DFT results

compound; symmetry; theory; remark; bulk-to-shear modulus ratio; longitudinal elastic wave velocity (vl) [km s⁻¹]; transverse elastic wave velocity vt [km s⁻¹]; vm [km s⁻¹]; ΘD [K]; amorphous limit of the lattice thermal conductivity [W/(m K)]
SnGa3Ag4Ba2; P-4m2; r²SCAN; metallic, and in good metals electrons carry most of the heat; 3.22; 3.32; 1.55; 1.75; 180; 0.43
Ga12IrSc4; Im-3m; r²SCAN; metallic, and in good metals electrons carry most of the heat; 1.77; 4.99; 2.83; 3.15; 365; 0.90
CuTi5Sb2; I4/mcm; r²SCAN; metallic, and in good metals electrons carry most of the heat; 2.00; 5.59; 3.06; 3.41; 392; 0.97
Pt6RhSc; P4/mmm; r²SCAN; metallic, and in good metals electrons carry most of the heat; 2.57; 4.50; 2.28; 2.55; 305; 0.81
Sn2Ni3Sc2; R3m; r²SCAN; metallic, and in good metals electrons carry most of the heat; 2.06; 5.28; 2.86; 3.19; 372; 0.94
IrRuNbMg; F-43m; r²SCAN; metallic, and in good metals electrons carry most of the heat; 1.88; 5.80; 3.24; 3.60; 433; 1.1
MoScLaO6; P312; r²SCAN; -; 2.68; 6.39; 3.19; 3.58; 444; 1.2
RhCuLa2O6; R-3; r²SCAN; -; 2.90; 5.89; 2.87; 3.22; 417; 1.2
InAgSc; P6_3/mmc; r²SCAN; metallic, and in good metals electrons carry most of the heat; 1.99; 4.37; 2.39; 2.67; 290; 0.68
PdF4 (palladium tetrafluoride); Fdd2; r²SCAN; -; 1.87; 3.75; 2.09; 2.33; 299; 0.82
MoVN2; P6_3/mmc; r²SCAN; metallic, and in good metals electrons carry most of the heat; 1.38; 8.75; 5.32; 5.87; 826; 2.4
Bi2TmO4Cl; P4/mmm; r²SCAN; -; 1.84; 3.99; 2.24; 2.49; 292; 0.73